Calculated properties

[HSE] beta-silicon nitride, Au_Si, charge -2, spin 1/2, about C1 symmetry, nucleus: Si with 4 N at 1.67 to 1.75 Å, 3.14 Å from the atom with the most spin (remark: the isotropic part lacks core polarization): ²⁹Si A-tensor principal component of least magnitude = -1.06 MHz, ²⁹Si A-tensor principal component of second-largest magnitude = 5.13 MHz, largest-magnitude principal component of A(²⁹Si) = 5.56 MHz
[HSE] silicon-I, Ta_i, charge +1, spin 1, about C3v symmetry, nucleus: Si with 4 Si at 2.33 to 2.44 Å and 1 Ta at 2.49 Å, 2.49 Å from the atom with the most spin, mean of 3 alike (remark: the ground state is unsure; sensitive to the k-mesh; the isotropic part lacks core polarization): ²⁹Si A-tensor principal component of least magnitude = 10.0 MHz, ²⁹Si A-tensor principal component of second-largest magnitude = 10.6 MHz, largest-magnitude principal component of A(²⁹Si) = 12.8 MHz
[HSE] 4H-silicon carbide in P63mc, Ti_Si–V_C center, 4H polytype, charge -1, spin 1/2, on the hexagonal site of C and the quasi-cubic site of Si, about Cs symmetry, nucleus: Si with 3 C at 1.89 to 1.92 Å, 2.75 Å from the atom with the most spin, mean of 2 alike (remark: the isotropic part lacks core polarization): ²⁹Si A-tensor principal component of least magnitude = -129 MHz, ²⁹Si A-tensor principal component of second-largest magnitude = -133 MHz, largest-magnitude principal component of A(²⁹Si) = -189 MHz
[HSE] alpha-quartz silica in P3221, C_O, charge +1, spin 1/2, about C1 symmetry, nucleus: Si with 3 O at 1.61 to 1.64 Å and 1 C at 1.85 Å, 1.85 Å from the atom with the most spin (remark: this charge is never the stable one; the isotropic part lacks core polarization): ²⁹Si A-tensor principal component of least magnitude = 28.0 MHz, ²⁹Si A-tensor principal component of second-largest magnitude = 34.7 MHz, largest-magnitude principal component of A(²⁹Si) = 37.7 MHz